At the r²SCAN+U level, V2SeBr3 in Ima2 shows an E_f of -1.00 eV per atom.

At the r²SCAN level, Cs2Te in P-62m shows a magnetic moment of 0.00 μB per atom.